Simulation summary

We ran PET-OMat-S (machine-learned potential) on the (001) surface of rock-salt TiN [Fm-3m] (12.7 Å film) and found that its E_surf is 1.10 J/m2.